Computed values

| Formula | Space group | System | Functional | Remark | Result |
|---|---|---|---|---|---|
| β-silicon nitride | P6_3/m | complex formed by germanium replacing silicon and the oxygen interstitial (Ge_Si–O_i), charge -1, spin 1/2, about C1 symmetry, nucleus: N with 2 Si at 1.71 to 1.78 Å and 1 Ge at 1.82 Å, 2.17 Å from the atom with the most spin | r2SCAN on HSE06 geometries | this charge is never the stable one; in a test radical the isotropic part was over 25% off the all-electron value | isotropic hyperfine parameter A_iso of ¹⁴N 13.8 MHz; ¹⁴N anisotropic hyperfine constant b (A∥ = a + 2b) 12.9 MHz |
| wurtzite AlN | P63mc | Si on N's site, charge +1, spin 1, about Cs symmetry, nucleus: N with 4 Al at 1.86 to 1.89 Å, 3.05 Å from the atom with the most spin | DD-PBE0 on HSE06 geometries | - | isotropic hyperfine parameter A_iso of ¹⁴N 4.31 MHz; ¹⁴N anisotropic hyperfine constant b (A∥ = a + 2b) 1.41 MHz; spin density integrated over the atom's Voronoi cell 0.051 electrons |
| wurtzite gallium nitride | P6_3mc | lithium replacing gallium (Li_Ga), charge -1, spin 1/2, about C3v symmetry, nucleus: N with 3 Ga at 1.88 to 1.90 Å and 1 Li at 1.96 Å, 3.44 Å from the atom with the most spin, mean of 3 alike | DD-PBE0 on HSE06 geometries | - | isotropic hyperfine parameter A_iso of ¹⁴N 1.92 MHz; ¹⁴N anisotropic hyperfine constant b (A∥ = a + 2b) 1.47 MHz; e²Qq/h (¹⁴N) -2.02 MHz; spin density integrated over the atom's Voronoi cell 0.026 electrons |
| BN | F-43m | vacancy of B, charge -1, spin 1, about Cs symmetry, nucleus: N with 4 B at 1.56 to 1.58 Å, 2.44 Å from the atom with the most spin, mean of 2 alike | PBEsol on HSE06 geometries | not a gapped ground state in this method | isotropic hyperfine parameter A_iso of ¹⁴N 2.83 MHz; ¹⁴N anisotropic hyperfine constant b (A∥ = a + 2b) 1.13 MHz; e²Qq/h (¹⁴N) 0.07 MHz; spin density integrated over the atom's Voronoi cell 0.036 electrons |
| m-zirconium dioxide | - | nitrogen interstitial (N_i), charge +2, spin 1/2, about C1 symmetry, nucleus: N with 2 O at 1.35 to 1.36 Å and 3 Zr at 2.41 to 2.93 Å, part of the defect and with the most spin | HSE | - | isotropic hyperfine parameter A_iso of ¹⁴N 44.6 MHz; ¹⁴N anisotropic hyperfine constant b (A∥ = a + 2b) 42.3 MHz; e²Qq/h (¹⁴N) 5.12 MHz; quadrupole asymmetry parameter 0.38; spin density integrated over the atom's Voronoi cell 0.670 electrons; s-projected spin magnetization within the atom's PAW sphere 0.024 electrons |
| low quartz (silica) | - | complex formed by magnesium replacing silicon and nitrogen replacing oxygen (Mg_Si–N_O), charge 0, spin 1/2, about C1 symmetry, nucleus: N with 1 O at 1.34 Å, 1 Si at 1.79 Å and 1 Mg at 2.10 Å, part of the defect and with the most spin | HSE | - | isotropic hyperfine parameter A_iso of ¹⁴N 33.2 MHz; ¹⁴N anisotropic hyperfine constant b (A∥ = a + 2b) 38.0 MHz; e²Qq/h (¹⁴N) -6.32 MHz; quadrupole asymmetry parameter 0.73; spin density integrated over the atom's Voronoi cell 0.718 electrons; s-projected spin magnetization within the atom's PAW sphere 0.021 electrons |
| sapphire (aluminum oxide) | - | complex formed by nitrogen replacing oxygen and a vacant oxygen site (N_O–Va_O), charge +2, spin 1/2, about C1 symmetry, nucleus: N with 4 Al at 1.86 to 2.21 Å, part of the defect and with the most spin | DD-PBE0 on HSE06 geometries | - | isotropic hyperfine parameter A_iso of ¹⁴N 23.5 MHz; ¹⁴N anisotropic hyperfine constant b (A∥ = a + 2b) 39.0 MHz; e²Qq/h (¹⁴N) 5.64 MHz; spin density integrated over the atom's Voronoi cell 0.833 electrons |
| sinoite (disilicon dinitride oxide) | - | copper replacing silicon (Cu_Si), charge -2, spin 1/2, about C1 symmetry, nucleus: N with 2 Si at 1.64 Å and 1 Cu at 2.02 Å, 2.02 Å from the atom with the most spin | DD-PBE0 on HSE06 geometries | - | isotropic hyperfine parameter A_iso of ¹⁴N 5.74 MHz; ¹⁴N anisotropic hyperfine constant b (A∥ = a + 2b) 1.43 MHz; e²Qq/h (¹⁴N) -1.33 MHz; spin density integrated over the atom's Voronoi cell 0.018 electrons |
| HfZrO4 | Pc | interstitial N, polar orthorhombic phase, Hf and Zr in alternate (001) planes, charge +2, spin 1/2, about C1 symmetry, nucleus: N with 2 O at 1.31 to 1.37 Å, 1 Zr at 2.16 Å and 1 Hf at 2.37 Å, part of the defect and with the most spin | HSE | - | isotropic hyperfine parameter A_iso of ¹⁴N 38.0 MHz; ¹⁴N anisotropic hyperfine constant b (A∥ = a + 2b) 36.6 MHz; e²Qq/h (¹⁴N) 4.84 MHz; quadrupole asymmetry parameter 0.25; spin density integrated over the atom's Voronoi cell 0.583 electrons; s-projected spin magnetization within the atom's PAW sphere 0.020 electrons |
| cubic indium(III) oxide | - | complex formed by fluorine replacing oxygen and nitrogen replacing oxygen (F_O–N_O), charge +1, spin 1/2, about C1 symmetry, nucleus: N with 4 In at 2.11 to 2.54 Å, part of the defect and with the most spin | r2SCAN on HSE06 geometries | in a test radical the isotropic part was over 25% off the all-electron value | isotropic hyperfine parameter A_iso of ¹⁴N 50.7 MHz; ¹⁴N anisotropic hyperfine constant b (A∥ = a + 2b) 37.0 MHz |